First-principles data

r²SCAN predicts that Tl₂PbSnF₆ (space group #1) has an electron mass (at 5° from [1−11]) of 0.70 m_e, an electron mass (at 18° from [10−1]) of 0.96 m_e and an electron mass (at 18° from b) of 1.3 m_e.
r2SCAN+rVV10 predicts that Rb₃Ce₂ThTe₆ (space group #12) has a magnetic moment of 0.00 μB per atom.